tetragonal Sc6InSn [P4/mmm, tetragonal] was studied in r2SCAN, where its site-resolved magnetic moment (In) equals -0.06 Bohr magnetons and its site-resolved magnetic moment (Sn) equals -0.07 Bohr magnetons.
NaCu2AmF8 [I422] was studied in r²SCAN+U, where its site-resolved magnetic moment (Cu) equals -0.78 Bohr magnetons, its site-resolved magnetic moment (Am) equals 5.44 Bohr magnetons and its site-resolved magnetic moment (F) equals -0.05 Bohr magnetons.
Within r2SCAN, cubic MnCoCuGa [F-43m, cubic] is found to have a site-resolved magnetic moment (Mn) of 3.63 Bohr magnetons, a site-resolved magnetic moment (Co) of 1.61 Bohr magnetons, a site-resolved magnetic moment (Cu) of 0.12 Bohr magnetons and a site-resolved magnetic moment (Ga) of -0.04 Bohr magnetons.
Within r2SCAN, tetragonal SrEuH2Br2 [P4mm, tetragonal] is found to have a site-resolved magnetic moment (Eu) of 6.74 Bohr magnetons.
LaY2Sb [Cmcm] was studied in r²SCAN+rVV10, where its site-resolved magnetic moment (La) equals 0.23 Bohr magnetons.
Within r²SCAN+U+rVV10, monoclinic CsScCrCl6 [C2, monoclinic] is found to have a site-resolved magnetic moment (Cr) of 3.45 Bohr magnetons.
hexagonal Nb6FeGa2 [P-62m, hexagonal] was studied in r2SCAN, where its site-resolved magnetic moment (Fe) equals 0.89 Bohr magnetons.
AmMgH4 [Cmc21] was studied in r2SCAN, where its site-resolved magnetic moment (Am) equals 5.90 Bohr magnetons.
Within r²SCAN+U, monoclinic YMn2PaO8 [C2, monoclinic] is found to have a site-resolved magnetic moment (Pa) of 0.04 Bohr magnetons.
Within r²SCAN+U, triclinic Cr4OF11 [P1, triclinic] is found to have a site-resolved magnetic moment (O) of -0.40 Bohr magnetons.
rhombohedral YTa2Fe9 [R-3m, rhombohedral] was studied in r2SCAN, where its site-resolved magnetic moment (Y) equals -0.28 Bohr magnetons and its site-resolved magnetic moment (Ta) equals -0.69 Bohr magnetons.
Within r²SCAN+U, rhombohedral YUCl6 [R-3, rhombohedral] is found to have a site-resolved magnetic moment (U) of 2.72 Bohr magnetons.
trigonal Rb3Cu2NiCl9 [P-3m1, trigonal] was studied in r²SCAN+U, where its site-resolved magnetic moment (Cu) equals -0.45 Bohr magnetons and its site-resolved magnetic moment (Ni) equals 1.58 Bohr magnetons.
Within r²SCAN+U, VP4O12 [P21] is found to have a site-resolved magnetic moment (V) of 0.81 Bohr magnetons.
Within r²SCAN+rVV10, orthorhombic Fr2CuCrS4 [Fddd, orthorhombic] is found to have a site-resolved magnetic moment (Cu) of -0.10 Bohr magnetons, a site-resolved magnetic moment (Cr) of 1.22 Bohr magnetons and a site-resolved magnetic moment (S) of -0.05 Bohr magnetons.
Within r²SCAN+rVV10, Fr2CoMnS4 [Fddd] is found to have a site-resolved magnetic moment (Co) of 2.39 Bohr magnetons, a site-resolved magnetic moment (Mn) of -3.11 Bohr magnetons and a site-resolved magnetic moment (S) of 0.15 Bohr magnetons.
Within r²SCAN+U+rVV10, rhombohedral K3Tl3MnBr8 [R-3m, rhombohedral] is found to have a site-resolved magnetic moment (Mn) of 4.60 Bohr magnetons.
Within r2SCAN, hexagonal LaRu3Ga2 [P6/mmm, hexagonal] is found to have a site-resolved magnetic moment (La) of -0.11 Bohr magnetons and a site-resolved magnetic moment (Ru) of 0.86 Bohr magnetons.
monoclinic K3Pu2VS6 [C2/m, monoclinic] was studied in r2SCAN, where its site-resolved magnetic moment (Pu) equals 4.56 Bohr magnetons and its site-resolved magnetic moment (V) equals 2.26 Bohr magnetons.
Within r2SCAN, tetragonal La5Zn2Sn [I4/mcm, tetragonal] is found to have a site-resolved magnetic moment (Zn) of 0.09 Bohr magnetons.
Co2Pd2Pt [Immm] was studied in r2SCAN, where its site-resolved magnetic moment (Co) equals 2.23 Bohr magnetons, its site-resolved magnetic moment (Pd) equals 0.32 Bohr magnetons and its site-resolved magnetic moment (Pt) equals 0.40 Bohr magnetons.
triclinic Mg2InMoO6 [P1, triclinic] was studied in r²SCAN+U, where its site-resolved magnetic moment (Mo) equals 0.50 Bohr magnetons.
triclinic Ca4Zn3FeSi8O24 [P1, triclinic] was studied in r²SCAN+U, where its site-resolved magnetic moment (Fe) equals 3.46 Bohr magnetons.
Within r²SCAN+rVV10, monoclinic Cs2LaPuSe4 [P2/m, monoclinic] is found to have a site-resolved magnetic moment (Pu) of 4.84 Bohr magnetons.